Simulation summary

At the r2SCAN+rVV10 level, Si-Ce co-doped m-ZrO2 (P21/c), 3.12 cat% Si and 3.12 cat% Ce (zero stress, one Zr30SiCeO64 special quasirandom structure (SQS)) (remark: not checked against measurements) shows a Hill average of the bulk modulus, K_H of 210 GPa and a shear modulus (Voigt–Reuss–Hill average) of 84 GPa.